| Crystal | Space group | System | Theory | Result |
|---|---|---|---|---|
| LiCu2PS4 | Pc, monoclinic | - | r2SCAN | volume 18 Å3/atom |
| FrLuSiS4 | P212121 | - | HSEsol | net magnetization 0.0 μ_B/atom |
| Li4AgCrCl8 | Cmmm, orthorhombic | - | r²SCAN+U | volume 20 Å3/atom |
| CaSb | Fm-3m, cubic | non-spin-polarized | r²SCAN+rVV10 | formation energy -0.8 eV/atom |